DFT results

MACE-MPA-0 (machine-learned potential) run on Ti5Ga6 (Cmmm, No. 65) finished: bulk elastic modulus = 120 GPa
DFT (PBEsol) run on NbNi4 (I4/m) finished: min. optical phonon freq. at Γ (imag. as negative) = 184.6 cm^-1
r2SCAN meta-GGA run on HfVSb (I4/mmm, No. 139) finished: enthalpy of formation = -0.4 eV atom⁻¹
DFT (PBEsol) run on CdMn3Se2Te2 (R3m, No. 160), at 1 GPa (remark: not the ground state) finished: unit cell dimension a = 4.265 Å, cell length c = 41.92 Å, ρ = 5.207 g/cm3, average nearest-neighbor distance ⟨d_NN⟩ = 2.566 Å, minimum first-shell distance around Se = 2.481 Å, first-shell Se bond distance (max.) = 2.622 Å
SevenNet-0 (machine-learned potential) run on PtAgO2 (P2/m, No. 10) finished: V/N = 14 Å³/atom
HSE06 hybrid DFT run on La4Ag2InGa (R-3m, No. 166) finished: calculated band gap = 0.0 eV
HSE06 hybrid DFT run on Mo6SnSi (P4/mmm, No. 123) finished: calculated band gap = 0.0 eV
BEEF-vdW run on Al3B2As4Sb (Cm, No. 8) finished: directionally averaged hole effective mass (harmonic mean) = 0.224 m₀
vdW-DF2 run on CaV4O10 (Pmm2, No. 25), spins alternating (100) planes finished: magnetic moment = 0.1 μB/atom
DFT-LDA run on Zr2PdS6 (P-1, No. 2) finished: calculated band gap = 0.6 eV
r2SCAN meta-GGA run on Ag5Pd5Sn2 (Pmmm, No. 47), Pmmm order with 67% unlike pairs finished: unit cell dimension a = 4.076 Å, b lattice parameter = 4.153 Å, cell length c = 11.92 Å, ρ = 10.77 g/cm3, average nearest-neighbor distance ⟨d_NN⟩ = 2.805 Å
r2SCAN meta-GGA run on CuMo8 (I4/mmm, No. 139), +1% uniaxial strain along [110] finished: strain averaged over the two transverse directions = -0.347 %
r2SCAN meta-GGA run on NaCuSe (P6_3/mmc, No. 194) finished: elastic stiffness constant C33 = 41.13 GPa, elastic stiffness constant C44 = 14.73 GPa, ν_H = 0.270, v_L (polycrystal) = 4.077 km s⁻¹, polycrystalline shear wave velocity = 2.289 km s⁻¹, Θ_D (elastic) = 279.4 K
r2SCAN+D3(BJ) run on CH4P2Te (P21212), at 0.5 GPa finished: ρ = 2.603 g/cm3, average nearest-neighbor distance ⟨d_NN⟩ = 1.537 Å, mean bond length between the P site and its 2 nearest neighbours = 1.419 Å
MVS run on Ba2LuWO6 (P4/mmm, No. 123), +2% uniaxial strain along [100], other dimensions held finished: density of states within about 0.2 eV of the Fermi energy = 0.122 states/eV per atom
r2SCAN meta-GGA run on CaPd4In2Sn (R-3m) finished: V/N = 18 Å³/atom
rVV10 run on C10H16O5 (P1, No. 1), at 0.5 GPa finished: calculated band gap = 5.2 eV
HSEsol run on Zr2In2C (R-3m, No. 166) finished: calculated band gap = 0.0 eV
r2SCAN meta-GGA run on SrSnOSe2 (P212121) finished: ρ = 4.624 g/cm3, average nearest-neighbor distance ⟨d_NN⟩ = 2.277 Å, unit cell dimension a = 4.728 Å, b lattice parameter = 8.624 Å, cell length c = 13.40 Å, mean bond length between the Sn site and its 2 nearest neighbours = 1.997 Å
r2SCAN meta-GGA run on TiVO4 (I4_1md, No. 109), +1% uniaxial strain along [100] finished: density of states within about 0.4 eV of the Fermi energy = 0.276 states/eV per atom, electron spin polarization in an energy window around E_F = 99.75 %, maximum site-projected spin moment = 1.124 μB, σ_uniaxial (tensile > 0) = 3.342 GPa
DFT (PBEsol) run on CoCu2 (P2_1/m, No. 11) (remark: not the ground state) finished: ρ = 9.389 g/cm3, average nearest-neighbor distance ⟨d_NN⟩ = 2.441 Å, unit cell dimension a = 3.585 Å, b lattice parameter = 3.520 Å, cell length c = 5.514 Å, conventional unit-cell parameter β = 109.0 degrees
TASK run on CsInSnF6 (P312, No. 149) finished: calculated band gap = 5.5 eV
r2SCAN meta-GGA run on LaCr4Se8 (R-3m, No. 166), spins alternating (10-10) planes finished: V/N = 24 Å³/atom
DFT (PBEsol) run on SrV2MoO8 (C2/m, No. 12), -2.25% biaxial strain in the (010) plane, other dimensions held finished: calculated band gap = 0.0 eV